Calculations on rhombohedral Na<sub>3</sub>WO<sub>3</sub>F<sub>3</sub> (R3, #146) (+1.2% uniaxial deformation along [0001]) with DD-PBE0 yield a calculated smallest direct gap of 8.759 eV.
Calculations on tetragonal InBN<sub>2</sub> (P-4m2, #115) (biaxially strained by -1.5% in the (110) plane) with r²SCAN yield a calculated smallest direct gap of 1.175 eV.
With HSE, we obtain for W4Se5Te3 (P3m1) (+1% uniaxial strain along [1-100]) a calculated smallest direct gap of 0.795 eV.
With r²SCAN+D3(BJ), we obtain for SrLa2O2F4 (I4/mmm) a calculated smallest direct gap of 3.466 eV.
With DD-PBE0, we obtain for trigonal CaMg<sub>2</sub>S<sub>3</sub> (P-3m1, #164) a calculated smallest direct gap of 4.686 eV.
With HSE, we obtain for hexagonal RbCdCl<sub>3</sub> (P6<sub>3</sub>/mmc, #194) a calculated smallest direct gap of 4.923 eV.
Calculations on orthorhombic MgHgZnSe<sub>3</sub> (Pmm2, #25) with LDA yield a calculated smallest direct gap of 0.349 eV.
With M06-SX, we obtain for AlBN2 (R3m) (at 1.5 GPa) a calculated smallest direct gap of 5.536 eV.
Calculations on monoclinic MgAuGaSe<sub>3</sub> (Cm, #8) (lattice parameters set to MgAgGaSe<sub>3</sub> values) with rMS-RPBEl (remark: doubtful: the gap is so narrow that the bands may be crossed or inverted) yield a calculated smallest direct gap of 0.104 eV.
With HSE, we obtain for trigonal MgZnS<sub>2</sub> (P3m1, #156) (ε<sub>biax</sub> = +2.4% in the (0001) plane, all other strains zero) a calculated smallest direct gap of 3.439 eV.
Calculations on Cu2CdSiSe4 (I-42m) with HSE12 yield a calculated smallest direct gap of 1.881 eV.
Calculations on trigonal In<sub>2</sub>Ga<sub>2</sub>PAs<sub>3</sub> (P3m1, #156) (+2.4% uniaxial deformation along [0001]) with HSE yield a calculated smallest direct gap of 0.395 eV.
Calculations on hexagonal LaTlSSe (P-6m2, #187) (lattice parameters set to YTlSSe values) with optB88-vdW yield a calculated smallest direct gap of 1.887 eV.
Calculations on hexagonal LaInO<sub>3</sub> (P6<sub>3</sub>/mmc, #194) with r²SCANh yield a calculated smallest direct gap of 3.793 eV.
With HSE, we obtain for orthorhombic Pb<sub>3</sub>SnS<sub>2</sub>Se<sub>2</sub> (Cmmm, #65) a calculated smallest direct gap of 0.203 eV.
With HSE, we obtain for monoclinic BiO<sub>2</sub> (C2/c, #15) a calculated smallest direct gap of 2.417 eV. Experiment gives it an optical gap of 2.0 eV (monoclinic, powder, UV-Vis diffuse reflectance).